DFT results

According to r2SCAN ΔSCF, an O atom (neighbours Zn at 2.04 Å (which has 4 O), In at 2.08 Å (5 O), In at 2.14 Å (5 O), In at 2.16 Å (6 O)) in amorphous InGaZnO4 of low density (5.24 g/cm³) (defect-free, quenched sample 4) (remark: not checked against measurements; a learned potential made the glass) has an oxygen 1s core-level binding energy minus its mean value in the film without defects of -0.33 eV. According to PBEsol ΔSCF on r2SCAN+rVV10 geometries, an O atom (in C2H6GaO; bonded to H and Ga, and to Zn of the surface) of the adsorbed product of the step O-GaEt2* + H2O → O-GaEt(OH)* + C2H6 (earlier: GaEt3 binds at O-H and loses Et as C2H6) on hydroxylated (0001) surface of wurtzite ZnO with 5.6 bridging OH groups per nm² (θ = 0.92 nm⁻²) (remark: not checked against measurements; the slab has an unscreened polarization field; the product may have lower forms) has an O 1s core-level shift with respect to O bound to 2 H atoms in gaseous H₂O of -4.90 eV. According to LAK ΔSCF on r2SCAN geometries, an O atom (of a hydroxyl; neighbours In at 2.13 Å (which has 5 O), In at 2.13 Å (6 O), In at 2.53 Å (3 O); H at 1.005 Å; 1.0 Å from the defect) at interstitial H (charge -1; as a hydroxyl; nearest metals In at 2.6 Å, In at 2.6 Å, Ga at 2.6 Å, In at 3.0 Å and In at 3.1 Å) in a-InGaZnO (In:Ga:Zn = 2:1:1) (remark: a learned potential made the glass; it may ionize in a larger cell; metals trap two of the electrons, and in HSE06 such forms are almost never as stable as charge +1; includes a lasting rearrangement of the glass; without the cell's charged background, about 0.2 eV higher per unit of positive charge) has an oxygen 1s core-level binding energy minus its mean value in the film without defects of 1.26 eV. According to r2SCAN ΔSCF, an O atom (neighbours Zn at 2.02 Å (which has 4 O), In at 2.15 Å (5 O), In at 2.15 Å (6 O), In at 2.17 Å (5 O)) in a-InGaZnO (In:Ga:Zn = 1:1:2) (quenched, defect-free, sample ID 2) (remark: not checked against measurements; a learned potential made the glass) has an oxygen 1s core-level binding energy minus its mean value in the film without defects of 0.18 eV.